Calculated properties

BLYP gives SrCa$_{3}$Zn$_{2}$ [P4mm] an average volume per atom of 31.8 A^3/atom.

MACE-MPA-0 (machine-learned potential) predicts that ZrGe [Cmcm] has a lowest Γ-point phonon frequency excluding acoustic modes (imaginary reported as negative) of 106.9 cm^-1.

DFT (PBEsol) predicts that AlGeSb [R$\bar{3}$m] has a heat of formation of 0.06 eV atom⁻¹.

DFT (PBEsol) gives Mg$_{5}$HgS$_{2}$Se$_{2}$Te$_{2}$ [P1] an ε(0) of 9.1.